Computed values

Formula, Space group, System, Theory, Adsorption energy of CO by the try's functional [eV]
NaHoCl4, P-1, (11-1) surface, r2SCAN+rVV10, -0.52
Li3HoCl6, P321, (10-10) surface, r2SCAN+rVV10, -0.67
TbLuCl6 (01-12) surface, "R-3, #148", -, r2SCAN+rVV10, -0.73
HoScCl6 (110) surface, "F222, #22", -, r2SCAN+rVV10, -0.70